DFT results

tetragonal MoPtAl2 (P4/mmm) by rev-vdW-DF2 -> lowest optical phonon at the zone centre (negative if imaginary) 108.8 cm⁻¹